Calculated properties

r2SCAN run on C15 Cr2Ta finished: main Raman peak position = 153 1/cm
r2SCAN run on NbLaCa2O6 (R3, rhombohedral) finished: main Raman peak position = 723 1/cm, % of total integrated Raman intensity in the dominant peak = 13, absolute Raman efficiency of the dominant peak = 110 ×10⁻⁹ per cm per sr, Raman efficiency (total) = 830 ×10⁻⁹ per cm per sr, mean ε_∞ = 4.15
r2SCAN run on Al4As2O9 (Pbam, orthorhombic) finished: main Raman peak position = 390 1/cm, % of total integrated Raman intensity in the dominant peak = 24, absolute Raman efficiency of the dominant peak = 130 ×10⁻⁹ per cm per sr, Raman efficiency (total) = 550 ×10⁻⁹ per cm per sr, mean ε_∞ = 3.36
r2SCAN+rVV10 and r2SCAN run on Zn2MgTe3 (Cc, monoclinic) finished: main Raman peak position = 75 1/cm, % of total integrated Raman intensity in the dominant peak = 19, absolute Raman efficiency of the dominant peak = 36 ×10⁻⁹ per cm per sr, Raman efficiency (total) = 190 ×10⁻⁹ per cm per sr, mean ε_∞ = 6.72
r2SCAN run on CaAsP (C2) finished: main Raman peak position = 308 1/cm, % of total integrated Raman intensity in the dominant peak = 53, absolute Raman efficiency of the dominant peak = 160000 ×10⁻⁹ per cm per sr, Raman efficiency (total) = 300000 ×10⁻⁹ per cm per sr, mean ε_∞ = 11.90
r2SCAN run on Na2Ta4O11 (R-3c) finished: main Raman peak position = 179 1/cm, % of total integrated Raman intensity in the dominant peak = 19, absolute Raman efficiency of the dominant peak = 140 ×10⁻⁹ per cm per sr, Raman efficiency (total) = 720 ×10⁻⁹ per cm per sr, mean ε_∞ = 4.76
r2SCAN run on 27R-SiC (R3m) finished: main Raman peak position = 787 1/cm, % of total integrated Raman intensity in the dominant peak = 35, absolute Raman efficiency of the dominant peak = 54 ×10⁻⁹ per cm per sr, Raman efficiency (total) = 160 ×10⁻⁹ per cm per sr, mean ε_∞ = 6.62 [observed: SiC (phase not stated): electronic permittivity 6.65 (298 K)]
r2SCAN run on YS2 (yttrium disulfide) (C2/m, monoclinic) finished: main Raman peak position = 517 1/cm, % of total integrated Raman intensity in the dominant peak = 34, absolute Raman efficiency of the dominant peak = 1700 ×10⁻⁹ per cm per sr, Raman efficiency (total) = 5100 ×10⁻⁹ per cm per sr, mean ε_∞ = 6.21